At the ωB97M-V//ωB97X-D3(BJ) level, gaseous Ru(NH2)(hfac)(CO)2 (name: amidodicarbonyl(hexafluoroacetylacetonato)ruthenium) shows a Ru 4d character of the orbital vacated on vertical ionization of 40 %, a N 2p character of the orbital vacated on vertical ionization of 31 %, an O 2p character of the orbital vacated on vertical ionization of 13 %, a C 2p character of the orbital vacated on vertical ionization of 10 % and an rms radius of the hole orbital for vertical ionization of 1.9 Å.